According to DFT (r2SCAN), polar orthorhombic (Pca21) ZrO2 with Ge on 6.25% of the cation sites ((111) film at -1% biaxial strain, one quasi-random Zr30Ge2O64 cell, lowest unconstrained path found for polarization reversal in 32 formula units) (remark: not checked against measurements; the path passes a structure below both polar states) has a switching barrier of 1.4 meV per formula unit.